At the PET-OMat-S (machine-learned potential) level, a neutral vacancy on the titanium sublattice (next to 3 C and 3 N) in Hf2Ti2CN3 [R3m] (relative to the pure elements, supercell of 32 atoms) shows a formation energy of 4.92 eV. According to PET-OMat-S (machine-learned potential), a neutral vacancy on the carbon sublattice in Sc2BC2 [I4/mmm] (relative to the pure elements, supercell of 25 atoms) has a formation energy of 1.71 eV. At the DFT (PBEsol) level, a neutral molybdenum-on-selenium antisite defect in MoOSe [P2_13] (relative to the pure elements, supercell of 24 atoms) shows a formation energy of 2.29 eV. According to PET-OMat-S (machine-learned potential), a neutral Sr vacancy (site 1 of 2) in BaSrHfZrO6 [P4/mmm] (40-atom cell, from the pure elements) has a formation energy of 7.80 eV. At the vdW-DF level, a neutral Mg vacancy (site 2 of 9) in Mg17Tl6Al6 [C2] (29-atom cell, from the pure elements) (remark: doubtful: it includes the strain energy of another functional's geometry) shows a formation energy of -0.13 eV. At the DFT (PBEsol) level, a neutral vacancy on the germanium sublattice (next to 3 C) in Ge3C [P6_3mc] (Ge-rich limit, 32-atom supercell) shows a formation energy of -0.13 eV. At the PET-OMat-S (machine-learned potential) level, a neutral boron interstitial in CaMgNi4 [F-43m] (relative to the pure elements, supercell of 24 atoms) shows a formation energy of 0.81 eV. According to DFT (PBE), a neutral P vacancy in MgCdPI [P3m1] (under -1% of biaxial strain in the (0001) plane (on the ordered crystal's own axes), 36-atom cell, from the pure elements) (remark: doubtful) has a formation energy of 1.56 eV.